DFT results

With GGA-PBE, we obtain for SnGe2Si3N8 in Pm, #6 (-1% uniaxial deformation along [001]) (remark: without LO-TO splitting) a top zone-centre optical mode of 1014 cm-1.
With SevenNet-l3i5 (machine-learned potential), we obtain for GaCuSiO4 in Cc, #9 (remark: doubtful: it relaxed to a cell whose proportions differ from the given one's by over 8%) a formation energy per atom of -1.75 eV atom⁻¹.
Calculations on ordered In1.5Al0.5O3 in R3, #146 (biaxially strained by +1.2% in the (0001) plane) with GGA-PBE yield a cell volume per atom of 12.1 Å3/atom.
Calculations on Zn3Hg3TeS2Se3 in P31m, #157 with GGA-PBE yield a K0 of 48 GPa.